Calculated properties

compound	space group	system	method	remark	result
CaPd3Si2	Imm2	-	BEEF-vdW	-	density of states within about 0.4 eV of the Fermi level 0.369 states/eV per atom
CrAs2	Pnn2	Ge substituting for As, 1 in 24	r²SCAN	-	theoretical gap between filled and empty levels 0.000 eV
Pt2NiGe4	R-3m	(11-20) surface, 3.9 Å film	r²SCAN	doubtful: the cells may differ in a second way, such as a distortion that only some of them made, so their differences needn't come from the stated change	shortest distance between two atoms 2.292 Å
Co3Al4	R3m	(11-20) surface, 5.4 Å film	WC	-	work function 4.0 eV